Calculated properties

Br₆SbSnTl in #149 (-1.2% equibiaxial strain in (0001)) was studied in PET-OMAD-S (machine-learned potential), where its average volume per atom equals 37 A^3/atom.
Co₃Fe₃Ni₅Pd in #25 (under 12 GPa pressure) was studied in DFT (PBEsol), where its unit-cell parameter a equals 3.475 Å, its unit cell dimension b equals 3.512 Å, its cell parameter along the c axis equals 10.37 Å, its mass per unit volume equals 9.761 g/cm3, its mean nearest-neighbor separation equals 2.426 Å and its d_min(Co–first shell) equals 2.409 Å.
rhombohedral Sb2Te3 in R-3m (+1.2% shear strain between [11-20] and [1-100]) was studied in M06-SX, where its computed E_g (direct) equals 0.517 eV.
Within hybrid DFT (HSE06), orthorhombic perovskite KNbO₃ (under 2.5 GPa pressure) (remark: doubtful) is found to have a directional harmonic mean hole mass ⟨1/m_h*⟩⁻¹ of 1.545 m₀.
Sr9Cd4Bi9 in Pbam (+2% biaxial strain in the (010) plane, other dimensions held) was studied in hybrid DFT (HSE06), where its electronic DOS in a window of about ±0.4 eV centered on the Fermi energy equals 0.255 states/eV per atom, its strain energy equals 6.517 meV per atom and its average in-plane stress (σ_xx + σ_yy)/2 (tensile > 0) equals 1.405 GPa.
Within PET-OMat-S (machine-learned potential), Sr3V2Se7 in I4/mmm is found to have a wavenumber of the lowest-lying optical phonon at the Brillouin zone centre (negative if imaginary) of -82.27 1/cm.
Within hybrid DFT (HSE06), HfNiPt₂ in #139 is found to have a bulk modulus B_0 of 228 GPa.
Ta₇W in #65 (+2% [100] uniaxial strain, lateral dimensions fixed) was studied in DFT (r2SCAN), where its mean nearest-neighbor separation equals 2.843 Å, its d_min(W–first shell) equals 2.819 Å and its maximum distance from W to its first-shell neighbors equals 2.819 Å.
Within PET-OMAD-S (machine-learned potential), AlCMoNb in #164 is found to have a wavenumber of the lowest-lying optical phonon at the Brillouin zone centre (negative if imaginary) of 79.23 1/cm.
SnNi3S4 in P-43m was studied in DFT-LDA, where its electronic DOS in a window of about ±0.2 eV centered on the Fermi energy equals 0.839 states/eV per atom.
Within hybrid DFT (HSE06), BaLaAlO4 in I4mm is found to have an E_form of -3.2 eV/atom.
Within vdW-DF2, Ni2CoCuIn8 in P422 is found to have an E_form of 0.1 eV/atom.